1. Na2TlPO4(100) surface [#121], 5.6 Å film: HSE γ_surf 0.31 J/m²
2. Fe2Pd5 [C2/c], (001) surface, 3.5 Å film: PET-OMat-S (machine-learned potential) γ_surf 1.73 J/m²
3. VMo(010) surface [#59], 13.0 Å film: HISS (remark: doubtful: it includes the strain energy of another functional's geometry) γ_surf 3.22 J/m²
4. Cs3IrH6 [Fm-3m], (110) surface, 9.5 Å film: DFT-LDA (remark: doubtful: it includes the strain energy of another functional's geometry) γ_surf 0.38 J/m²
5. InGaP2(010) surface [#8], 10.0 Å film: r²SCAN+SOC (remark: doubtful: it includes the strain energy of another functional's geometry) γ_surf 0.77 J/m²
6. ZrRhAs [Pnma], (010) surface, 5.9 Å film: MS-B86bl (remark: doubtful: it includes the strain energy of another functional's geometry) γ_surf 2.00 J/m²
7. La2PtAl(11-20) surface [#160], 13.6 Å film: HSE (remark: doubtful: it includes the strain energy of another functional's geometry) γ_surf 1.07 J/m²
8. Ti4AlSiN2(11-20) surface [#187], 7.4 Å film: HSE12s (remark: doubtful: it includes the strain energy of another functional's geometry) γ_surf 2.32 J/m²